Calculated properties

Q: What does vdW-DF-cx give for HfSnPtSe5S (space group P1, triclinic) (remark: doubtful: it includes the strain energy of another functional's geometry)?
A: The energy of mixing from HfSnPtS6 and HfSnPtSe6 in the P312 structure is -8.145 meV/atom.

Q: What does r2SCAN+rVV10 give for HfSnPtSeS5 (space group P1, triclinic) (remark: doubtful: the cell and its end members may not have kept one structure)?
A: The energy of mixing from HfSnPtS6 and HfSnPtSe6 in the P312 structure is -1.503 meV/atom.